Formula & System & Theory & Remark & Change in E$_{ads}$ with respect to the pristine surface (positive = less strongly bound) [eV] \\
\hline
adsorbed HCO on Rh(111) with preadsorbed Cl at 6.0 atoms/nm² & lateral cell area: 1.01 nm² & r2SCAN+rVV10//rev-vdW-DF2 & the same calculation in rev-vdW-DF2 missed its lab check on clean surfaces; an adsorbed state may be short-lived; the slab's lower magnetic state isn't used & 0.31 \\
Al(CH3)3 adsorbed on Mo(110) precovered with 7.1 F per nm² & 1.12 nm² cell & optB88-vdW//rev-vdW-DF2 & the same calculation in rev-vdW-DF2 missed its lab check on clean surfaces; the layer rearranges into a higher form than its reference, and a lower one may exist; an adsorbed state may be short-lived & 0.42 \\
atomic H adsorbed on Ni/Si-terminated NiSi(111) precovered with 2.6 H per nm² & lateral cell area: 1.54 nm² & optB88-vdW//rev-vdW-DF2 & the same calculation in rev-vdW-DF2 missed its lab check on clean surfaces; the layer rearranges into a higher form than its reference, and a lower one may exist; the clean surface's cell may differ in width & 0.39 \\
Co(cyclo[CCHCHCHCH])(CO)2 adsorbed on Si-terminated CoSi2(111) precovered with 1.3 Co(Cp) per nm² & lateral cell area: 1.49 nm² & optB88-vdW//rev-vdW-DF2 & the same calculation in rev-vdW-DF2 missed its lab check on clean surfaces; an adsorbed state may be short-lived & -0.09 \\
adsorbed SiH$_{2}$Cl on tetragonal MoSi$_{2}$(112) (Si termination, 14.5 F/nm² preadsorbed) & lateral cell area: 1.24 nm² & rev-vdW-DF2 & this method missed its lab check on clean surfaces; the surface itself rearranges; the layer rearranges into a higher form than its reference, and a lower one may exist; an adsorbed state may be short-lived; the layer has a lower arrangement that the search missed; may include a further rebuilding of the surface & 0.82 \\
Co(CH3NC(CH3)NCH2) adsorbed on Co/Si-terminated CoSi(100) precovered with 6.8 SiCl per nm² & lateral cell area: 1.17 nm² & RPBE//rev-vdW-DF2 & the same calculation in rev-vdW-DF2 missed its lab check on clean surfaces; the layer has a lower arrangement that the search missed; it binds differently on the clean surface & 1.16 \\
adsorbed TiF$_{4}$ on the silicon-terminated (111) surface of C54-phase TiSi$_{2}$ already bearing 17.6 titanium adatoms per square nanometer & lateral cell area: 1.36 nm² & RPBE//rev-vdW-DF2 & the same calculation in rev-vdW-DF2 missed its lab check on clean surfaces; the program warned about an electronic state; it binds differently on the clean surface & -3.36 \\
Ru(cymene)(chd) adsorbed on Ru(0001) precovered with 5.7 NH per nm² & 1.59 nm² cell, chd: 1,3-cyclohexadiene, cymene: p-cymene & optB88-vdW//rev-vdW-DF2 & the same calculation in rev-vdW-DF2 missed its lab check on clean surfaces; it binds differently on the clean surface & 0.37 \\
Ni(CH2CHCH2)Cp adsorbed on Al/Ni-terminated NiAl(110) precovered with 12.8 Al per nm² & lateral cell area: 0.94 nm² & r2SCAN+rVV10//rev-vdW-DF2 & the same calculation in rev-vdW-DF2 missed its lab check on clean surfaces; it binds differently on the clean surface & -0.11 \\
Ir(CH2CHCH2)3 adsorbed on Al/Ir-terminated IrAl(110) precovered with 2.8 CH2CHCH2 per nm² & 1.79 nm² cell & rev-vdW-DF2 & this method missed its lab check on clean surfaces; it binds differently on the clean surface & 0.10 \\
Al(CH$_{3}$)$_{3}$ on Al-terminated RuAl(100) with a preadsorbed CH$_{3}$ density of 6.5 × 10¹⁴ cm⁻² & lateral cell area: 1.07 nm² & r2SCAN+rVV10//rev-vdW-DF2 & the same calculation in rev-vdW-DF2 missed its lab check on clean surfaces; it binds differently on the clean surface & 1.10 \\
atomic I adsorbed on Ru/Si-terminated CsCl-type RuSi(110) precovered with 2.9 Me-amd per nm² & 1.7 nm² cell, Me-amd: N,N'-dimethylacetamidinate & rev-vdW-DF2 & this method missed its lab check on clean surfaces; the layer rearranges into a higher form than its reference, and a lower one may exist; the clean surface's cell may differ in width & 0.14 \\